First-principles data

## ordered InTe0.25Se0.5S0.25 (P3m1, no. 156)
PET-MAD-S 1.6+D3(BJ) (machine-learned potential) results
elastic constant C44: 10.80 GPa

## Al2 As1 In1 P2 (I-4m2, no. 119)
PBEsol results
elastic constant C33: 108.1 GPa
elastic constant C44: 50.68 GPa
hole mass (harmonic mean over directions): 0.237 m_e

## O3 Pb1 Ti1 (P63/mmc, no. 194)
HSE06 results
computed smallest direct gap: 3.336 eV

## Au2 Ga1 Sb1 Sn2 (P-4m2, no. 115)
MACE-MPA-0 (machine-learned potential) results
elastic constant C44: 0.65 GPa